Simulation summary

Within DFT-HSE06, antisite carbon on the silicon sublattice adjacent to a silicon monovacancy in 4H-silicon carbide (4H polytype, charge -3, spin 1/2, on the hexagonal site of Si and the quasi-cubic site of Si, about Cs symmetry, nucleus: C with 1 C at 1.69 Å and 3 Si at 1.92 to 1.95 Å, 2.74 Å from the atom with the most spin) is found to have a ¹³C isotropic hyperfine parameter a_iso of 24.0 MHz, an anisotropic ¹³C HFC A_aniso (A∥ = A_iso + 2A_aniso) of 4.41 MHz, a net spin within the atom's Voronoi cell of 0.041 electrons, a PAW-sphere s spin population of the atom of 0.004 electrons and a PAW-sphere p spin population of the atom of 0.024 electrons.